## zinc pyroarsenate in C2/c
DD-r2SCANH with spin-orbit coupling results
DD-r2SCANH minimum direct gap minus fundamental gap: 0.00 eV